DFT-r2SCAN predicts that Ca₃GeO₅ (P4̄3m) (keeping the Sr₃GeO₅ lattice) (remark: doubtful) has a directional harmonic mean hole mass ⟨1/mh*⟩⁻¹ of 2.616 m_e.
r2SCAN+D3(BJ)-ATM gives SrInAlS4 (P4/nbm) (on the lattice of SrGaAlS4) a directional harmonic mean hole mass ⟨1/mh*⟩⁻¹ of 1.280 m_e.
DFT-r2SCAN predicts that CaTiPb₂O₆ (P4mm) (ε_biax = +1.5% in the (001) plane, all other strains zero) has a directional harmonic mean hole mass ⟨1/mh*⟩⁻¹ of 0.812 m_e, an energy difference ΔE with respect to the unstrained lattice of 4.735 meV per atom and a mean in-plane stress (negative in compression) of 3.884 GPa.
r2SCAN+rVV10 gives RuN₃O₃Br (P6₃mc) (remark: doubtful) a directional harmonic mean hole mass ⟨1/mh*⟩⁻¹ of 2.384 m_e.
DFT-PBEsol gives Li₈SnPbO₈ (Amm2) a directional harmonic mean hole mass ⟨1/mh*⟩⁻¹ of 1.490 m_e.
BEEF-vdW predicts that theta-Al₂O₃ (C2/m) has a directional harmonic mean hole mass ⟨1/mh*⟩⁻¹ of 4.465 m_e.
DFT-r2SCAN predicts that MgGeAs2 (I-42d) (at 0.5 GPa) has a directional harmonic mean hole mass ⟨1/mh*⟩⁻¹ of 0.199 m_e.
DFT-PBEsol predicts that LaSc3O6 (Imm2) (+1% biaxial strain in the (010) plane, other dimensions held) has a directional harmonic mean hole mass ⟨1/mh*⟩⁻¹ of 1.079 m_e, an energy difference ΔE with respect to the unstrained lattice of 2.884 meV per atom and a mean in-plane stress (negative in compression) of 4.095 GPa.
r2SCAN+D3(BJ) gives S (Cmcm) (at a pressure of 3 GPa) (remark: doubtful) a directional harmonic mean hole mass ⟨1/mh*⟩⁻¹ of 0.451 m_e.
DFT-r2SCAN gives Ag3Zn2F7 (I4/mmm) (at 8 GPa) (remark: doubtful) a directional harmonic mean hole mass ⟨1/mh*⟩⁻¹ of 3.511 m_e.
DFT-r2SCAN gives Mg₂AuInS₄ (I4̄2m) (ε_biax = +3% in the (001) plane, all other strains zero) (remark: doubtful) a directional harmonic mean hole mass ⟨1/mh*⟩⁻¹ of 0.571 m_e.
r2SCAN+D3(BJ) gives C₈H₂Cl₄O₄ (C2/m) (remark: doubtful) a directional harmonic mean hole mass ⟨1/mh*⟩⁻¹ of 6.079 m_e.